PET-OMat-S+D3(BJ) (machine-learned potential) run on TiSn4S8Se2 (C2/m) finished: VRH shear modulus G = 18.96 GPa, Young's modulus (Voigt–Reuss–Hill average) = 47.44 GPa, polycrystalline Poisson's ratio ν (Hill average) = 0.251
PET-OMat-S (machine-learned potential) run on InPt2Sc3 (P4/mmm, tetragonal) finished: VRH shear modulus G = 40.41 GPa, Young's modulus (Voigt–Reuss–Hill average) = 106.8 GPa, elastic tensor component C11 = 155.9 GPa, elastic tensor component C12 = 74.71 GPa, elastic tensor component C13 = 81.36 GPa, elastic tensor component C33 = 117.5 GPa
EAM (force field) run on Ni3Pt4Pd (I4/mmm, tetragonal) finished: VRH shear modulus G = 60.77 GPa, Young's modulus (Voigt–Reuss–Hill average) = 167.5 GPa, elastic tensor component C11 = 289.1 GPa, elastic tensor component C12 = 201.4 GPa, elastic tensor component C13 = 206.9 GPa, elastic tensor component C33 = 263.3 GPa
EAM (force field) run on Pd6Ni (C2/m) finished: VRH shear modulus G = 51.23 GPa, Young's modulus (Voigt–Reuss–Hill average) = 141.1 GPa, polycrystalline Poisson's ratio ν (Hill average) = 0.377, v_L (polycrystal) = 4.736 km/s, transverse acoustic velocity v_T in polycrystalline form = 2.106 km/s, θ_D^el = 291.4 K
EAM (force field) run on Ni4PdAuFe2 (P4/mmm, tetragonal) finished: VRH shear modulus G = 47.29 GPa, Young's modulus (Voigt–Reuss–Hill average) = 127.4 GPa, elastic tensor component C11 = 173.4 GPa, elastic tensor component C12 = 122.2 GPa, elastic tensor component C13 = 123.8 GPa, elastic tensor component C33 = 165.1 GPa
PET-OMat-S (machine-learned potential) run on ordered Co3Al0.5Ga0.5Si2 (P6/mmm, hexagonal) finished: VRH shear modulus G = 106.0 GPa, Young's modulus (Voigt–Reuss–Hill average) = 261.8 GPa, elastic tensor component C11 = 300.4 GPa, elastic tensor component C12 = 86.85 GPa, elastic tensor component C13 = 85.81 GPa, elastic tensor component C33 = 366.5 GPa
PET-OMat-S (machine-learned potential) run on Al5Co4Ru (P4/mmm, tetragonal) finished: VRH shear modulus G = 105.0 GPa, Young's modulus (Voigt–Reuss–Hill average) = 263.2 GPa, elastic tensor component C11 = 269.5 GPa, elastic tensor component C12 = 130.2 GPa, elastic tensor component C13 = 126.7 GPa, elastic tensor component C33 = 296.4 GPa
MACE-MPA-0+D3(BJ) (machine-learned potential) run on Cd2SnCaO4 (Aem2, orthorhombic) finished: VRH shear modulus G = 31.23 GPa, Young's modulus (Voigt–Reuss–Hill average) = 84.43 GPa, highest Γ-point phonon frequency of the simulation cell = 388.5 cm⁻¹, polycrystalline Poisson's ratio ν (Hill average) = 0.352, v_L (polycrystal) = 4.585 km/s, transverse acoustic velocity v_T in polycrystalline form = 2.193 km/s
DFT (r2SCAN) run on ordered In0.5Ga0.5P0.25As0.75 (F-43m, cubic) finished: VRH shear modulus G = 37.58 GPa, Young's modulus (Voigt–Reuss–Hill average) = 94.86 GPa, elastic tensor component C11 = 101.0 GPa, elastic tensor component C12 = 49.15 GPa, elastic tensor component C44 = 48.20 GPa
PET-OMat-S (machine-learned potential) run on CoAg7 (Fm-3m) (remark: not the ground state) finished: VRH shear modulus G = 24.43 GPa, Young's modulus (Voigt–Reuss–Hill average) = 67.24 GPa, elastic tensor component C11 = 106.9 GPa, elastic tensor component C12 = 82.50 GPa, elastic tensor component C44 = 38.76 GPa, polycrystalline Poisson's ratio ν (Hill average) = 0.376
PET-OMat-S (machine-learned potential) run on RhIrFe2Zr4 (P4/mmm, tetragonal) finished: VRH shear modulus G = 47.46 GPa, Young's modulus (Voigt–Reuss–Hill average) = 129.3 GPa, elastic tensor component C11 = 219.2 GPa, elastic tensor component C12 = 131.1 GPa, elastic tensor component C13 = 120.9 GPa, elastic tensor component C33 = 228.9 GPa
DFT (PBEsol) run on BiLi3O4 (I-43m, cubic) finished: VRH shear modulus G = 46.60 GPa, Young's modulus (Voigt–Reuss–Hill average) = 118.3 GPa, elastic tensor component C11 = 123.9 GPa, elastic tensor component C12 = 66.35 GPa, elastic tensor component C44 = 64.37 GPa